At the r²SCAN level, VRh (Cmmm) shows a reflectance (450 nm) of 62 %, a reflectance (550 nm) of 61 %, a reflectance (633 nm) of 63 % and a reflectance (650 nm) of 63 %.
At the r²SCAN level, the Mössbauer signal from 121Sb nuclei in NaO$_8$SbV$_2$ (C2/m) shows an isomer shift against InSb (Sb) of 8.76 mm/s, a quadrupole coupling (Sb) of 0.78 mm/s, a field gradient Vzz (Sb) of -1.78 ×10²¹ V/m² and a field gradient's asymmetry (Sb) of 0.91.
At the r²SCAN level, N$_2$Ti$_3$Zn (P6$_3$/mmc) shows a bulk modulus of 176 GPa.
At the r²SCAN level, IrPd$_3$Ti$_4$ (P4/mmm) shows a log moment slope with log volume of 0.96 and a hydrostatic bulk modulus of 179 GPa.
At the HSE06 level, Pa6CCl15 (I4mm) shows a computed band gap of 0.91 eV.
At the r²SCAN level, CuPuS$_3$Sn (P2$_1$/m) shows an electron mass (at 14° from [101]) of 1.6 m_e, an electron mass (at 15° from [10−1]) of 5.8 m_e and an electron mass (along b) of 7.7 m_e.
According to r²SCAN, Ba2BiAmO6 (C2/m) has a largest spin moment within a sphere of 4.21 μB.
At the HSE06 level, Nb$_3$Cl$_8$ (triniobium octachloride) (P-3m1) shows a sizes of the largest moments within atomic spheres (Nb) of 0.18 μB.
According to r²SCAN, GaMgNi$_2$ (Fm-3m) has a reflectance (450 nm) of 30 %, a reflectance (550 nm) of 49 %, a reflectance (633 nm) of 53 % and a reflectance (650 nm) of 54 %.
According to r²SCAN, Au$_6$Ba$_2$GeNi (R-3m) has a plasma frequency of 3.96 eV, a rms Fermi velocity of 6.08 ×10⁵ m/s, a resistivity times mean free path of 20.3 ×10⁻¹⁶ Ω m², a lowest plasma frequency of 3.57 eV, a highest plasma frequency of 4.13 eV and a resistivity times mean free path along best axis of 19.0 ×10⁻¹⁶ Ω m².
At the r²SCAN level, Heusler Ru2TaGa (Fm-3m) shows a bulk over shear modulus of 1.93, a longitudinal sound speed of 5.87 km/s, a transverse sound speed of 3.25 km/s, a mean sound speed of 3.62 km/s, a Debye temperature of 442 K and a minimum lattice thermal conductivity of 1.2 W/(m K).
According to r2SCAN+U, Co2Pt2O7 (Fd-3m) has a bulk modulus of 172 GPa.
At the r²SCAN level, Pu3Co (Cmcm) shows a colour CIELAB (L*) of 82, a colour CIELAB (a*) of 1, a colour CIELAB (b*) of 2 and a colour CIELAB (C*) of 2.
According to r²SCAN, Ga$_3$Ti (I4/mmm) has an electrons per atom (filled shells, Ti 3d) of 3.1, a band centre from the Fermi level (filled shells, Ti 3d) of -2.01 eV, an electrons per atom (filled shells, Ga 4s) of 1.0, a band centre from the Fermi level (filled shells, Ga 4s) of -6.80 eV, an electrons per atom (filled shells, Ga 4p) of 2.1 and a band centre from the Fermi level (filled shells, Ga 4p) of -4.37 eV.
At the r²SCAN level, Cu$_2$Pd$_5$Ta (I4/mmm) shows a states at Fermi level with spin-orbit coupling of 0.31 per eV per atom.
According to r²SCAN, Er$_5$Si$_3$ (P6$_3$/mcm) has an electrons per atom (filled shells, Er 5d) of 2.1, a band centre from the Fermi level (filled shells, Er 5d) of -2.04 eV, an electrons per atom (filled shells, Si 3p) of 3.2 and a band centre from the Fermi level (filled shells, Si 3p) of -2.21 eV.